Calculated properties

Mo1 N1 in Pnma, no. 62, Co in solid solution, rich limits set by the pure elements or spontaneous vacancies, ignoring other compounds by RPBE on r2SCAN geometries (remark: the same calculation in r2SCAN missed its lab check; the perfect host can distort, which makes this less sure; this route is in doubt) => equilibrium activation energy for diffusion by the Mo vacancy mechanism, relative to its most stable site (Mo-rich limit) 2.64 eV, equilibrium E_a for Mo-vacancy-assisted diffusion from the ground-state site, N-rich 2.20 eV
Mo2 N1 in I4_1/amd, no. 141, Mn in solid solution, rich limits set by the pure elements or spontaneous vacancies, ignoring other compounds by PBEsol on r2SCAN geometries (remark: the same calculation in r2SCAN missed its lab check; the host's order may not be its lowest; the perfect host can distort, which makes this less sure; may not be converged with the cell's size; this route is in doubt) => equilibrium activation energy for diffusion by the Mo vacancy mechanism, relative to its most stable site (Mo-rich limit) 3.00 eV, equilibrium E_a for Mo-vacancy-assisted diffusion from the ground-state site, N-rich 2.70 eV
Mo1 P1 in P-6m2, no. 187, Ru in solid solution, rich limits set by the pure elements or spontaneous vacancies, ignoring other compounds by RPBE on r2SCAN geometries (remark: the same calculation in r2SCAN missed its lab check; this route is in doubt) => equilibrium activation energy for diffusion by the Mo vacancy mechanism, relative to its most stable site (Mo-rich limit) 5.65 eV, equilibrium E_a for P-vacancy-assisted diffusion from the ground-state site, Mo-rich 4.65 eV, equilibrium E_a for Mo-vacancy-assisted diffusion from the ground-state site, P-rich 4.40 eV, equilibrium activation energy for diffusion by the P vacancy mechanism, relative to its most stable site (P-rich limit) 8.42 eV